formula, symmetry, functional, ħω_p [eV], "vF,rms [×10⁵ m/s]", ρλ [×10⁻¹⁶ Ω m²], smallest intraband plasma frequency [eV], maximum Drude plasma frequency [eV], best-axis ρλ [×10⁻¹⁶ Ω m²]
Y2Pd4GaSn3, P-4m2, r2SCAN, 4.79, 6.17, 13.8, 3.75, 5.23, 11.6
RhHf6Te2, P-62m, r2SCAN, 3.48, 4.45, 18.3, 1.61, 5.59, 7.17
PdAlTe2, R3m, r²SCAN+rVV10, 3.28, 5.00, 23.9, 2.01, 3.76, 18.8
Zr4Sn, Imma, r2SCAN, 2.03, 2.09, 27.1, 1.54, 2.29, 21.2